LaSc₅Zn₄(101) slab (P4/mmm), 13.1 Å thick by PBEsol → WF 3.58 eV